Calculated properties

crystal; space group; method; result
LiSr2Nb3O10; I-4m2; r2SCAN; formation energy -3.0 eV per atom
BiLa4Te3; I4/mmm; r2SCAN+rVV10; "density 6.93 g/cm³; energy above competing phases 0 meV/atom; cohesive energy 5.09 eV/atom; states at Fermi level 0.57 per eV per atom"